At the PET-OMat-S (machine-learned potential) level, TiNH (space group F-43m) (strained +1.5% in shear between [001] and [110]) shows an E_strain of 0.584 meV per atom and a shear stress of 1.522 GPa.